Relaxed structures from a DFT study of the aqueous cleavage of the Hf-O bond of Hf(OH)3-OHf(OH)3 (a cluster model of HfO2) by HF; 3 further explicit waters

They can include metastable forms and fragments. Learned potentials proposed many of the starting structures.

An intermediate (1 F, 13 H, 2 Hf and 10 O atoms, singlet), relaxed in B3LYP-D4 in a continuum of water:
26
pbc="F F F"
O 0.011 -1.572 -1.785
Hf 0.023 0.483 -1.882
O -1.987 0.701 -2.117
O 0.586 1.554 -3.507
O 0.108 1.144 -0.037
Hf 0.687 0.405 1.751
O 2.602 0.089 1.056
O 0.954 2.164 2.697
O 0.193 -1.716 0.887
F 0.87 -0.745 3.412
O -3.221 0.056 0.195
O -1.534 0.326 2.2
O 2.295 0.168 -1.546
H 0.767 -2.44 1.182
H -2.494 0.604 -2.935
H 1.421 2.032 -3.608
H 3.191 -0.576 1.44
H 1.203 2.26 3.626
H 0.132 -1.785 -0.11
H -0.752 -2.068 -2.117
H -3.504 -0.868 0.115
H 2.76 -0.533 -2.027
H -2.177 0.211 1.431
H -1.856 -0.234 2.923
H 2.522 0.066 -0.565
H -2.803 0.276 -0.683

An intermediate (1 F, 13 H, 2 Hf and 10 O atoms, singlet), relaxed in B3LYP-D4 in a continuum of water:
26
pbc="F F F"
O 3.25 -0.527 1.748
Hf 0.914 -0.561 1.564
O 1.065 0.617 3.218
O 1.429 -1.543 -0.211
O -0.975 -0.263 1.02
Hf -1.995 0.25 -0.589
O -0.733 1.823 -1.059
O -0.521 -1.04 -1.819
O -3.501 1.325 0.239
F -3.216 -1.332 -0.878
O 1.402 1.372 0.358
O -2.793 0.694 -2.756
O 0.724 -2.265 2.659
H 3.801 -0.629 0.956
H 1.755 1.245 3.465
H 2.305 -1.574 -0.618
H -0.626 2.232 -1.927
H -0.871 -1.861 -2.196
H -3.359 2.176 0.676
H 3.653 0.188 2.267
H 0.629 1.616 -0.252
H 2.189 1.326 -0.206
H -3.175 -0.035 -3.271
H -2.217 1.18 -3.369
H 0.576 -3.119 2.231
H 0.291 -1.295 -1.252
